Computed values

Within DFT-r2SCAN, an In atom (bonded to 6 O; 3.59 Å from the defect) at an O vacancy with one H 2.3 Å away (charge -1; as H on metal; the missing O was bonded to 4 In; the metals nearest to the vacant site are Ga at 1.6 Å, In at 2.2 Å, In at 2.3 Å, In at 2.6 Å and In at 3.7 Å) in indium gallium oxide (amorphous, 3 In per 1 Ga) (remark: not checked against measurements; a learned potential made the glass; it may ionize in a larger cell; metals trap two of the electrons, and in HSE06 such forms are almost never as stable as charge +1; without the cell's charged background, about 0.2 eV higher per unit of positive charge; with the core hole its sign may differ) is found to have an In 1s XPS binding energy shift (initial-state approximation) referenced to the mean of all In sites in the defect-free film of 0.33 eV and a defect-induced initial-state shift in the In 1s binding energy of the same atom of 0.13 eV.